Calculated properties

When a near-interface dangling-bond defect on a C atom bonded to three Si atoms, in SiO₂ on the polar (0001)/(000-1) surfaces of 4H-SiC (0.8 Å into the 4H-SiC from interface 2, the C face, (000-1), of 4H-SiC against SiO2, total charge 0, reaction: C-H → bare C + H in a nearby bond) is calculated with HSE06 (remark: one path at one site in one model; this method missed its lab check), the Ea,fwd is 3.64 eV, the reverse barrier is 0.16 eV and the reaction energy, ΔE is 3.48 eV.